Simulation summary

I atom transfer from adsorbed CH3I to the Al-terminated NiAl(100) surface, leaving CH3*
functional: rev-vdW-DF2
C-I distance in the transition state (breaking bond): 2.61 Å
magnitude of the transition state's imaginary frequency (rigid slab): 265 cm-1
net Bader charge on the adsorbate in the transition state: -0.63 e
zero-point correction to the forward barrier: -0.06 eV

the reaction CH3CH2I* → C2H5* + I* on Ru(0001) precovered with 4.9 C2H5 per nm², 1.02 nm² cell
functional: rev-vdW-DF2
remark: the layer has a lower arrangement that the search missed; the program warned about an electronic state; the search may have missed a lower arrangement of the layer
C-I distance in the transition state (breaking bond): 2.88 Å
magnitude of the transition state's imaginary frequency (rigid slab): 230 cm-1
net Bader charge on the adsorbate in the transition state: -0.15 e
zero-point correction to the forward barrier: -0.06 eV